Q: What does DFT-HSE06 give for InVN₂Cl₂ [Cm, no. 8]?
A: The calculated bandgap is 2.73 eV.

Task: estimate the rSCAN result for an isolated sheet of SnSb₂S₂Te₂ (+2% biaxial strain in its plane) (remark: doubtful).
Answer: VBM depth below vacuum 5.43 eV

Task: estimate the rev-vdW-DF2 result for MgSnO2 [P21/m].
Answer: density 4.489 g/cm³, mean nearest-neighbour (NN) spacing 2.043 Å, lattice parameter a 4.986 Å, b-axis length 3.559 Å, cell length c 7.496 Å and β angle of the conventional unit cell 103.3 deg

Task: estimate the DFT-r2SCAN result for ordered Al₀.₂₅In₀.₇₅P [P4̄3m, no. 215] (remark: without LO-TO splitting).
Answer: ω_max(Γ) 394 cm⁻¹

Task: estimate the HSE06@PBE result for Cd₆SeTe₅ [P3m1, no. 156].
Answer: calculated bandgap 1.16 eV

Task: estimate the DFT (LDA) result for h-BN.
Answer: calculated bandgap 3.40 eV
Experimentally, it has a band gap of 5.95 eV (hexagonal).

Task: estimate the DFT-PBE result for ordered In₀.₇₅Al₀.₂₅As [R3m, no. 160].
Answer: lattice parameter a 4.294 Å, cell length c 42.11 Å, density 4.971 g/cm³, mean nearest-neighbour (NN) spacing 2.599 Å, shortest As nearest-neighbour distance 2.477 Å and d_max from As to its first coordination shell 2.688 Å

Task: estimate the PET-OMAD-S (machine-learned potential) result for W₂Ti₂Si₃Ge [Pmm2, no. 25].
Answer: enthalpy of formation -0.33 eV atom⁻¹